crystal  symmetry  case  theory  result  experiment
titanium niobium aluminum nitride Ti3NbAl2N2  P3m1  -  DFT (PBEsol)  D(E) averaged from about 0.2 eV below to about 0.2 eV above EF 0.470 states/eV per atom  -
AlB2-type hafnium diboride  -  under uniaxial strain of +3% in the [0001] direction, other dimensions fixed  WC  D(E) averaged from about 0.2 eV below to about 0.2 eV above EF 0.102 states/eV per atom  -
CdGe3Zn2O6  Cmm2  -  r2SCAN+rVV10  D(E) averaged from about 0.4 eV below to about 0.4 eV above EF 0.189 states/eV per atom  -
scandium manganese sulfide ScMnS3  Pnma  -  MS1  D(E) averaged from about 0.4 eV below to about 0.4 eV above EF 0.163 states/eV per atom; spin polarization around the Fermi energy 99.39 %; maximum local spin moment 3.803 μ_B  -
LaYMgAl  P4mm  on the lattice of LaYAgAl  DFT (r2SCAN)  D(E) averaged from about 0.2 eV below to about 0.2 eV above EF 0.709 states/eV per atom  -
C11b niobium disilicide  -  -  hybrid DFT (HSE06)  calculated energy band gap 0.00 eV  NbSi2 (P6222): band gap = 0 eV (a metal, no gap)
Pd2Si  P63/mmc  at 5 GPa  TPSS  D(E) averaged from about 0.2 eV below to about 0.2 eV above EF 0.435 states/eV per atom  -
manganese ditelluride (MnTe2)  R-3m  -  DFT-LDA  D(E) averaged from about 0.2 eV below to about 0.2 eV above EF 0.702 states/eV per atom; spin polarization around the Fermi energy 4.16 %; maximum local spin moment 3.154 μ_B  MnTe2 (cubic, Pa-3): ordered moment = 5 μB (for Mn, 4.2 K)
hexagonal La2O3  P-3m1  -  DFT-LDA  calculated energy band gap 3.74 eV  band gap = 5.4 eV
K2HgSnS2Te2  Fmm2  -  hybrid DFT (HSE06)  calculated energy band gap 0.64 eV  -
YSn2  Cmcm  +2.4% biaxial strain in the (001) plane  PET-MAD-S 1.6 (machine-learned potential)  E_strain 8.535 meV per atom; average in-plane stress (tensile positive) 2.098 GPa  -
ordered GaTe0.5Se0.5  Ima2  +3% equibiaxial strain in (001)  hybrid DFT (HSE06)  a 6.660 Å; b-axis lattice constant 8.235 Å; c-axis length 7.857 Å; density ρ 5.334 g/cm³; average nearest-neighbor distance ⟨dNN⟩ 2.706 Å; smallest first-neighbour distance of selenium 2.452 Å  -